{"compound": "W7Nb", "space_group": "P4/mmm", "system": "chromium replacing niobium, 1/4 substitution", "method": "r2SCAN meta-GGA", "ΔE_sub [eV]": 0.99}
{"compound": "A15 AlV3", "system": "germanium replacing aluminum, Ge doping level: 25%", "method": "LDA (VWN)", "density of states N(E) averaged over approximately E_F ± 0.4 eV [states/eV per atom]": 1.473, "total spin moment m_s of the cell [μ_B]": 0.001, "maximum local spin moment [μ_B]": 0.000}
{"compound": "Au3InSb", "space_group": "Pmmn", "method": "DFT (PBEsol)", "density of states N(E) averaged over approximately E_F ± 0.4 eV [states/eV per atom]": 0.375}
{"compound": "CaSr2Ba3 (100) surface", "space_group": "Cmmm", "system": "film 16.6 angstroms in thickness", "method": "PET-OMAD-S (machine-learned potential)", "surface energy γ [J/m²]": 0.25}
{"compound": "nickel selenite (100) surface", "space_group": "Pnma", "system": "film 11.7 angstroms in thickness", "method": "HISS", "remark": "not the ground state", "maximum local spin moment [μ_B]": 1.800}
{"compound": "Sn4RbCsBr10", "space_group": "I422", "method": "HSE06 hybrid DFT", "ρ_calc [g/cm³]": 4.314, "mean nearest-neighbour (NN) spacing [Å]": 2.900, "unit-cell parameter a [Å]": 8.548, "lattice parameter c [Å]": 15.72, "average nearest-neighbor distance around Rb (CN = 10) [Å]": 3.757, "average nearest-neighbor distance around Cs (CN = 10) [Å]": 3.809}
{"compound": "SnCaLi (11-20) surface", "space_group": "P-6m2", "system": "film 7.3 angstroms in thickness", "method": "DFT (PBEsol)", "density of states N(E) averaged over approximately E_F ± 0.2 eV [states/eV per atom]": 0.370}
{"compound": "RhIrLa2Mg4", "space_group": "Amm2", "method": "PET-OMAD-S (machine-learned potential)", "E_form [eV/atom]": -0.45}